Formula, Symmetry, Case, Functional, Remark, Result
monoclinic ZrO2, "P2_1/c, #14", "arsenic substituting for zirconium (As_Zr), overall spin moment 1 μB when the defect charge is -2, 0 μB when it is -3", HSE06, one charge is never the lowest (negative U); the same atoms are lower as another defect, total mass-weighted distortion ΔQ (-2/-3) 3.19 amu^½ Å; maximum displacement of any atom between the q = -2 and q = -3 geometries 0.24 Å
restructured C54 TiSi2(001) with 7.7 N nm⁻² adsorbed on the initially bare surface, -, "reaction 1/2 N2(g) → N(surface), 1.57 nm² supercell", rev-vdW-DF2//r²SCAN+rVV10, "not checked against measurements; a rebuilt layer, which a real surface needn't reach", "integral reaction energy at this coverage, averaged from zero coverage -1.47 eV; coverage-averaged reaction energy, 5.1 nm⁻² → this coverage -1.31 eV"
bare (100) face of TiN, -, "Ti atom (in Cl3Ti; bonded to 3 Cl, and to N and Ti of the surface) of the adsorbed product of the step TiCl4 → TiCl3* + Cl*, adsorbed at an areal density of 0.86/nm²", r²SCAN on r²SCAN+rVV10 geometries, not fully relaxed in its magnetic state; the product may have lower forms, "atoms-in-molecules (AIM) charge on Ti in the ground state 1.64 e; on-site spin magnetic moment μ_s of Ti (ground state, no core hole) 0.03 μB"
"SiO2(101) (α-cristobalite, 4.9 single silanols/nm²)", -, "band of the bend of CH bonded to two C (mixed with the skeletal bend at C bonded to two C and Si; the 7th highest in wavenumber of 8 such; one mode per cell) at the reacting site after the step O-H* + SiPh(OMe)3 → O-SiPh(OMe)2* + MeOH, 1.6 nm² surface cell", rev-vdW-DF2, not checked against measurements; the product may have lower forms, IR intensity per cell with the field normal to the surface 1.5 km/mol
monoclinic HfO2, "P2_1/c, #14", "fluorine–yttrium complex (F_O–Y_Hf), charge +1, spin 1/2, on the O site with 3 Hf at a mean 2.08 Å, about C1 symmetry, nucleus: Hf with 7 O at 2.06 to 2.18 Å, 2.13 Å from the atom with the most spin", HSE06, the isotropic part lacks core polarization, smallest-magnitude principal value of the ¹⁷⁷Hf hyperfine tensor -19.1 MHz; ¹⁷⁷Hf A-tensor eigenvalue of intermediate magnitude -21.1 MHz; ¹⁷⁷Hf HFC principal value A_ii (greatest in magnitude) -22.0 MHz
amorphous In-Zn-O with In:Zn = 1:5, -, "O atom (bonded to 2 In and 2 Zn at 1.93 to 2.29 Å), quenched structure 4, no defects", r²SCAN with semicore states, such values missed their lab check; a learned potential made the glass, electric quadrupole coupling constant C_Q of the O-17 nucleus 1.70 MHz
"In2O3(111) (bixbyite, Ia-3, fluorinated surface, 3.4 F/nm²)", -, "ligand transfer F* + GaCl3 → Cl* + GaFCl2, which hands Cl to a top In atom (originally bonded to 3 O and 3 F), 1.78 nm² supercell", r²SCAN+rVV10, -, "d_Cl-In (new bond, product) 2.62 Å"
reaction Co(iPr-amd)2(g) + 12 O2(g) → Co(s) + 12 CO2(g) + 4 HCN(g) + 15 H2(g), -, "iPr-amd: N,N'-diisopropylacetamidinate", RPBE//rev-vdW-DF2, "this method missed its lab check, putting depositions too far uphill", "electronic energy change of the reaction, ΔE -38.07 eV; ΔG_rxn (200 °C, each gas at 1 bar) -52.12 eV; ΔG_rxn (300 °C, each gas at 1 bar) -54.42 eV; ΔG_rxn (400 °C, each gas at 1 bar) -56.76 eV"
"InMe3 adsorbed on Ge(111), with one H on each top Ge atom", -, "intact molecule, surface coverage 0.80 nm^-2", r²SCAN+rVV10, "at best metastable, as a reacted form is lower in r2SCAN+rVV10", "substrate deformation energy E_def,sub 0.01 eV; molecular deformation energy on adsorption 0.01 eV; interaction energy between the distorted adsorbate and distorted surface -0.45 eV; nonlocal vdW term of the adsorption energy -0.26 eV"
CoAl, "Pm-3m, #221", "bromine interstitial migration, exposed to Br2 at 1 bar, extrapolated from infinite dilution, ignoring compound formation", PBEsol + harmonic transition-state theory on rescaled r²SCAN geometries and vibrations, "not checked against measurements; run without spin, though r2SCAN would give the crystal moments; the small cell strains the interstitial, raising its energy; the small cell strains the saddle, raising its energy", "log10 P (permeability in atoms/m/s, T = 100 °C) -114.5; log10 P (permeability in atoms/m/s, T = 400 °C) -55.7; log10 P (permeability in atoms/m/s, T = 800 °C) -28.4"
H-capped 4H-SiC(0001) with 12.2 H per nm² swapped for I (one H on every top Si before exchange), -, 0.98 nm² supercell, r²SCAN+rVV10, "a rebuilt layer, which a real surface needn't reach; on the hexagonally stacked one of this polytype's two terraces", mean net atomic charge (Bader) of added I with 1 Si neighbors -0.48 e; mean length of the I-Si bonds formed by added I with Si coordination number 1 2.569 Å
clean (110)-oriented GaP surface, -, "reaction Sb(CH3)3(g) → Sb(CH3)2* + CH3* (dissociative adsorption; Sb(CH3)2 goes to the P atom and CH3 to the Ga atom) at two bonded surface atoms (bare Ga and bare P), cell area 1.25 nm²", transition-state theory on RPBE//r²SCAN+rVV10, r2SCAN+rVV10 missed its lab check on barriers; a higher saddle may lie on the way, decadic logarithm of the rate of passage over the barrier (s⁻¹ per empty site) starting from gas at 1 Torr and 400 °C -10.4; decadic logarithm of the rate of passage over the barrier (s⁻¹ per empty site) starting from gas at 1 Torr and 550 °C -8.2; decadic logarithm of the rate of passage over the barrier (s⁻¹ per empty site) starting from gas at 1 Torr and 700 °C -6.7; lg(k/s⁻¹) for passage over the barrier from the adsorbed state at 400 °C -0.1
bare GaN(10-10), -, "ordered monolayer of the phosphonic acid C4H11O3P (R-PO(OH)2 → RPO3H* + H*, R = butyl, H* on a surface anion), 3.04 molecules per nm², 1 per cell", r²SCAN+rVV10 on rev-vdW-DF2 geometries, "this kind of calculation missed its lab check; such changes were mostly too negative; protons moved, so the layer isn't quite the equation's product", "work function change upon coating (vacuum level shift, no band bending) 0.57 eV"
HfZrO4, Cmmm, interstitial Ag, r²SCAN with HSE06 band edges, a further charge may be stable; a lower state may be missing; the carriers may be the host's own, "maximum stable charge state, q_max 3 e; lowest stable charge state q -1 e"
GaAlSb2, "P-4m2, #115", "titanium substituting for aluminum (Ti_Al), alloy with an ordered atomic arrangement", DD-RSH-CAM, "spin-orbit coupling matters here, and is left out; less sure for a partly filled d or f shell; this method missed its lab check", (−1/0) defect level above the top of the valence band 0.62 eV; (−1/0) defect level below the bottom of the conduction band 0.54 eV
Nb4N3, "I4/mmm, #139", "lithium substituting for niobium (Li_Nb), energetically preferred site among the inequivalent ones", PBEsol on r²SCAN geometries, not checked against measurements, dissolution energy of Li with elemental bulk Li and Nb as reference states 0.41 eV